Simulation summary

r2SCAN+rVV10 gives monoclinic CsCu$_3$Se$_2$ (C2/m) a crystallographic density D$_x$ of 6.31 g/cm³, a signed distance to the hull of all other phases (positive above) of 30 meV/atom and a cohesive energy E$_c$ of 3.62 eV atom⁻¹.

DFT (PBE) gives monoclinic Er(OH)$_2$Cl (P2$_1$/m) a crystallographic density D$_x$ of 5.43 g/cm³ and a signed distance to the hull of all other phases (positive above) of -7 meV/atom.

DFT (PBE) gives CaCl2-type calcium bromide a crystallographic density D$_x$ of 3.24 g/cm³, a signed distance to the hull of all other phases (positive above) of 20 meV/atom and a cohesive energy E$_c$ of 3.60 eV atom⁻¹. When it is measured, the density is 3.353 g/cm³ (orthorhombic, 298 K) and the cohesive energy is 257.3 kcal/mol.

r2SCAN+rVV10 predicts that monoclinic PtTeCl (P2$_1$/c) has a crystallographic density D$_x$ of 7.94 g/cm³, a signed distance to the hull of all other phases (positive above) of 87 meV/atom and a cohesive energy E$_c$ of 3.80 eV atom⁻¹.

r2SCAN meta-GGA predicts that monoclinic Zn$_2$WPN$_5$ (Cc) has a crystallographic density D$_x$ of 5.78 g/cm³, a signed distance to the hull of all other phases (positive above) of 91 meV/atom and a cohesive energy E$_c$ of 4.68 eV atom⁻¹.

r2SCAN meta-GGA predicts that CsCl-type rubidium fluoride has a crystallographic density D$_x$ of 4.51 g/cm³ and a cohesive energy E$_c$ of 3.63 eV atom⁻¹. When RbF (Fm-3m) is measured, the cohesive energy is 3.55 eV per atom. When RbF (halite type, Fm-3m) is measured, the density is 3.86 g/cm³.

r2SCAN meta-GGA gives orthorhombic LaWMo$_3$N$_5$ (Pmmm) a crystallographic density D$_x$ of 9.11 g/cm³, a cohesive energy E$_c$ of 6.10 eV atom⁻¹ and a density of states at the Fermi energy of 0.26 per eV per atom.

r2SCAN meta-GGA predicts that tetragonal Li$_3$PaO$_4$ (I4/mmm) has a crystallographic density D$_x$ of 6.15 g/cm³ and a cohesive energy E$_c$ of 5.71 eV atom⁻¹.

r2SCAN meta-GGA gives tetragonal Mn$_2$Fe$_2$N (P4/mmm) a crystallographic density D$_x$ of 6.67 g/cm³, a signed distance to the hull of all other phases (positive above) of 106 meV/atom, a cohesive energy E$_c$ of 4.31 eV atom⁻¹ and a density of states at the Fermi energy of 0.41 per eV per atom.

r2SCAN meta-GGA gives LaGdN2 (R-3m) a crystallographic density D$_x$ of 7.92 g/cm³, a signed distance to the hull of all other phases (positive above) of 29 meV/atom and a cohesive energy E$_c$ of 6.00 eV atom⁻¹.

r2SCAN+rVV10 predicts that tetragonal BaMnS$_2$ (P4/nmm) has a crystallographic density D$_x$ of 4.35 g/cm³, a signed distance to the hull of all other phases (positive above) of 37 meV/atom and a cohesive energy E$_c$ of 4.75 eV atom⁻¹. As measured, BaMnS2 (SrZnO2 type, Pnma) has a density of 4.19 g/cm³ (X-ray diffraction).

r2SCAN+rVV10 predicts that rhombohedral copper(III) fluoride (R$\bar{3}$c) has a crystallographic density D$_x$ of 4.67 g/cm³ and a cohesive energy E$_c$ of 3.40 eV atom⁻¹.

r2SCAN meta-GGA gives orthorhombic CsCr$_3$OS$_3$ (Cmmm) a crystallographic density D$_x$ of 3.79 g/cm³, a signed distance to the hull of all other phases (positive above) of 84 meV/atom, a cohesive energy E$_c$ of 4.14 eV atom⁻¹ and a density of states at the Fermi energy of 0.39 per eV per atom.

r2SCAN meta-GGA predicts that LiAlO2 (C2/m) has a crystallographic density D$_x$ of 3.52 g/cm³, a signed distance to the hull of all other phases (positive above) of 27 meV/atom and a cohesive energy E$_c$ of 5.65 eV atom⁻¹. Measurements on LiAlO2 (phase not stated) find a density of 2.55 g/cm³.

r2SCAN meta-GGA gives hexagonal Mn$_5$Ge$_3$ (P6$_3$/mcm) a crystallographic density D$_x$ of 7.31 g/cm³, a signed distance to the hull of all other phases (positive above) of -35 meV/atom, a cohesive energy E$_c$ of 3.67 eV atom⁻¹ and a density of states at the Fermi energy of 0.41 per eV per atom.

r2SCAN meta-GGA gives rhombohedral SrPdF$_6$ (R$\bar{3}$m) a crystallographic density D$_x$ of 4.89 g/cm³ and a cohesive energy E$_c$ of 3.97 eV atom⁻¹.

DFT (PBE) gives cubic ZrAg$_2$Zn (Fm$\bar{3}$m) a crystallographic density D$_x$ of 8.55 g/cm³, a signed distance to the hull of all other phases (positive above) of 52 meV/atom, a cohesive energy E$_c$ of 3.19 eV atom⁻¹ and a density of states at the Fermi energy of 0.38 per eV per atom.

r2SCAN meta-GGA predicts that hexagonal TiFeSi (P$\bar{6}$2m) has a crystallographic density D$_x$ of 5.54 g/cm³, a signed distance to the hull of all other phases (positive above) of -31 meV/atom and a cohesive energy E$_c$ of 5.32 eV atom⁻¹. In the lab, TiFeSi (ordered Fe2P-type superstructure, orthorhombic, Ima2) shows a density of 5.51 g/cm³ (X-ray density).

r2SCAN meta-GGA predicts that orthorhombic La$_2$InGa$_2$ (Immm) has a crystallographic density D$_x$ of 6.72 g/cm³, a signed distance to the hull of all other phases (positive above) of 92 meV/atom, a cohesive energy E$_c$ of 3.84 eV atom⁻¹ and a density of states at the Fermi energy of 0.84 per eV per atom.

r2SCAN meta-GGA gives SrSi6N8 (Imm2) a crystallographic density D$_x$ of 3.47 g/cm³, a signed distance to the hull of all other phases (positive above) of -4 meV/atom and a cohesive energy E$_c$ of 5.84 eV atom⁻¹.

DFT (PBE) gives hexagonal GdCu$_2$ (P6/mmm) a crystallographic density D$_x$ of 8.29 g/cm³, a signed distance to the hull of all other phases (positive above) of 6 meV/atom, a cohesive energy E$_c$ of 3.82 eV atom⁻¹ and a density of states at the Fermi energy of 0.61 per eV per atom.

DFT (PBE) gives monoclinic lead selenite (P2$_1$/c) a crystallographic density D$_x$ of 6.21 g/cm³, a signed distance to the hull of all other phases (positive above) of -60 meV/atom and a cohesive energy E$_c$ of 4.02 eV atom⁻¹. Experiment gives PbSeO3 (molybdomenite, P21/m) a density of 7.07 g/cm³.

r2SCAN meta-GGA predicts that C15 NpOs$_2$ has a crystallographic density D$_x$ of 19.03 g/cm³, a signed distance to the hull of all other phases (positive above) of 14 meV/atom, a cohesive energy E$_c$ of 7.05 eV atom⁻¹ and a density of states at the Fermi energy of 1.06 per eV per atom.

vdW-DF3-opt2 predicts that monoclinic Na$_3$ScZrSe$_5$ (Cm) has a crystallographic density D$_x$ of 4.33 g/cm³.

r2SCAN meta-GGA gives tetragonal Rb$_3$Hg$_2$F$_7$ (I4/mmm) a crystallographic density D$_x$ of 5.56 g/cm³, a signed distance to the hull of all other phases (positive above) of 4 meV/atom and a cohesive energy E$_c$ of 3.07 eV atom⁻¹.

r2SCAN meta-GGA gives orthorhombic ZnRhF$_7$ (Imma) a crystallographic density D$_x$ of 3.82 g/cm³, a signed distance to the hull of all other phases (positive above) of -6 meV/atom and a cohesive energy E$_c$ of 3.35 eV atom⁻¹.

DFT (PBE) predicts that monoclinic TlDy$_2$SCl$_5$ (C2/c) has a crystallographic density D$_x$ of 4.90 g/cm³ and a signed distance to the hull of all other phases (positive above) of 26 meV/atom.

DFT (PBE) gives orthorhombic HfNiPH (Pnma) a crystallographic density D$_x$ of 9.99 g/cm³, a signed distance to the hull of all other phases (positive above) of 121 meV/atom, a cohesive energy E$_c$ of 4.91 eV atom⁻¹ and a density of states at the Fermi energy of 0.24 per eV per atom.

r2SCAN meta-GGA predicts that Lu5IrPb4 (P4/mcc) has a crystallographic density D$_x$ of 11.86 g/cm³, a signed distance to the hull of all other phases (positive above) of 89 meV/atom, a cohesive energy E$_c$ of 4.54 eV atom⁻¹ and a density of states at the Fermi energy of 0.85 per eV per atom.

r2SCAN meta-GGA predicts that tetragonal CsAlGeSi$_4$ (P4$_2$/mmc) has a crystallographic density D$_x$ of 3.43 g/cm³, a signed distance to the hull of all other phases (positive above) of 78 meV/atom, a cohesive energy E$_c$ of 3.86 eV atom⁻¹ and a density of states at the Fermi energy of 0.08 per eV per atom.

DFT (PBEsol) predicts that rhombohedral Rb$_2$KCuSe$_2$ (R3m) has a crystallographic density D$_x$ of 3.48 g/cm³.

r2SCAN meta-GGA predicts that cubic Mo$_3$Sb (Pm$\bar{3}$n) has a crystallographic density D$_x$ of 10.31 g/cm³, a signed distance to the hull of all other phases (positive above) of 103 meV/atom, a cohesive energy E$_c$ of 4.76 eV atom⁻¹ and a density of states at the Fermi energy of 0.58 per eV per atom.